transition-state theory on rev-vdW-DF2//r2SCAN+rVV10 run on a-SiO2 with a surface OH coverage of 4.1 per nm², reaction O-H* + Hf(OiPr)4 → O-Hf(OiPr)3* + iPrOH (Hf(OiPr)4 = tetraisopropoxohafnium) at a full inhibitor layer of bis(dimethylamino)dimethylsilane (bound by SiMe2(NMe2)2 + H* → SiC4H12N* + C2H7N; 2.1 per nm²), 1.45 nm² slab cell, gas phase at 10 Pa (remark: not checked against measurements; an unconfirmed saddle; one patch of a glass that a learned potential made; the separated products may be too high; the slab has a lower form; with estimated vibrations) finished: log10 of the site-normalized net reaction rate in s⁻¹ at 150 °C, with competing channels neglected = -6.3, log10 of the site-normalized net reaction rate in s⁻¹ at 250 °C, with competing channels neglected = -6.0, log10 of the site-normalized net reaction rate in s⁻¹ at 350 °C, with competing channels neglected = -5.8